Simulation summary

## InGaZnO4 (R3m) with Tl on 6.25% of the Zn sites (7.7×10²⁰ cm⁻³), crystal with Ga and Zn in separate layers, periodic array of neutral dopants, at the undoped r2SCAN lattice, no spin-orbit coupling
DFT (r2SCAN) results
remark: the same calculation in HSE06 missed its lab check
rise of the absorption edge (undoped host with as many electrons in rigid bands): 1.005 eV
optical effective mass (undoped host with as many electrons in rigid bands): 0.391 m_e
unscreened plasma energy (undoped host with as many electrons in rigid bands): 1.64 eV

## bare (10-10)-oriented ruthenium surface, ordered monolayer of the amine C6H7N (R-NH2 → RNH2*, R = phenyl), Γ = 4.36 molecules nm⁻², 2/cell
BEEF-vdW on rev-vdW-DF2 geometries results
remark: not checked against measurements
reaction energy per molecule (from the uncoated surface and the gas, negative if favourable): -0.90 eV
work function of the uncoated surface: 4.97 eV

## the aqueous equilibrium [Ba(H2O)9]²⁺ + C10H12N2O8⁴⁻ ⇌ [Ba(C10H12N2O8)(H2O)2]²⁻ + 7 H2O, ligand, in any protonation state: ethylenediaminetetraacetate
ωB97M-V/C-PCM//B3LYP-D4 with no outer waters results
remark: the same calculation in ωB97M-V/SMD missed its lab check
log10 of the binding constant at 25 °C: 32.1

## sinoite (Si2N2O), H_i-Al_Si associate, most favourable atomic arrangement for each defect charge
DFT (r2SCAN) results
remark: the pair may not be bound; not checked against measurements
lowest principal value of the elastic dipole (positive if it expands the crystal) (charge -2, Fermi level at the valence band top): 4.2 eV
middle principal value of the elastic dipole (positive if it expands the crystal) (charge -2, Fermi level at the valence band top): 15.3 eV
highest principal value of the elastic dipole (positive if it expands the crystal) (charge -2, Fermi level at the valence band top): 17.4 eV